- Sc2PtPd [Fm-3m], (110) surface, 11.5 Å film: SevenNet-l3i5 (machine-learned potential) γ_surf 0.83 J m-2